Simulation summary

magnesium manganite in I4_1/a; r2SCAN+U; n(Mn 3d) per atom summed over filled states 4.9; occupied Mn 3d band center relative to the valence band maximum -3.87 eV; n(O 2p) per atom summed over filled states 5.2; occupied O 2p band center relative to the valence band maximum -3.78 eV
Bi2CuAlS5 in Cmc2_1; r²SCAN; n(S 3p) per atom summed over filled states 4.7; occupied S 3p band center relative to the valence band maximum -3.59 eV
Y6Co2Bi in Immm; r²SCAN; n(Bi 6p) per atom summed over filled states 3.7; EF-referenced center of mass of the occupied Bi 6p partial DOS -3.24 eV
TaRu4Ga3 in I4/mmm; r²SCAN; n(Ga 4p) per atom summed over filled states 2.1; EF-referenced center of mass of the occupied Ga 4p partial DOS -3.81 eV